1. ThYb3CeO5 (R3m): r2SCAN+U mass density 10.77 g/cc, energy above the convex hull of competing phases 137 meV per atom, DOS at EF 0.27 per eV per atom
2. Al2Pd3Ca (P6/mmm): r²SCAN mass density 6.45 g/cc, cohesive energy (E_coh) 4.47 eV per atom, DOS at EF 0.23 per eV per atom